First-principles data

Compound; Case; Method; Remark; net energy of relocating that O atom into the electrode [eV]
FE Hf0.5Zr0.5O2(001) (Pca2_1) between Co-terminated CoSi2(001) plates with no voltage across them; 8 cation planes thick, ordered alloy, fluorite-type CoSi2 strained to fit the film, abrupt single-domain model, polarization counted from cubic fluorite, polarized from bottom to top, with one O moved from the film's outermost layer into the electrode at the top interface, one per 53 Å², neutral cell; r2SCAN+rVV10; "not checked against measurements; the electrode is strained by up to 5.1%; an unfinished lab check has two electrodes in the wrong order"; 3.61
FE Hf0.5Zr0.5O2(001) (Pca2_1) between Si-terminated WSi2(001) plates with no voltage across them; 8 cation planes thick, ordered alloy, tetragonal WSi2 strained to fit the film, abrupt single-domain model, polarization counted from cubic fluorite, polarized from bottom to top, with one O moved from the film's outermost layer into the electrode at the top interface, one per 53 Å², neutral cell; PBEsol with a finer k-mesh on r2SCAN+rVV10 geometries; "not checked against measurements; an unfinished lab check has two electrodes in the wrong order"; 4.01
polar Pca2_1 Hf0.5Zr0.5O2(001) slab between two IrAl(110) electrodes held at the same potential; 8 cation planes thick, ordered alloy, CsCl-type IrAl strained to fit the film, abrupt single-domain model, polarization counted from cubic fluorite, polarized from bottom to top, with one O moved from the film's outermost layer into the electrode at the bottom interface, one per 79 Å², neutral cell; r2SCAN+rVV10; "not checked against measurements; an unfinished lab check has two electrodes in the wrong order"; 3.03
FE Hf0.5Zr0.5O2(001) (Pca2_1) between Si-terminated MoSi2(001) plates with no voltage across them; 8 cation planes thick, ordered alloy, tetragonal MoSi2 strained to fit the film, abrupt single-domain model, polarization counted from cubic fluorite, polarized from bottom to top, with one O moved from the film's outermost layer into the electrode at the top interface, one per 53 Å², neutral cell; RPBE on r2SCAN+rVV10 geometries; "not checked against measurements; an unfinished lab check has two electrodes in the wrong order"; 4.17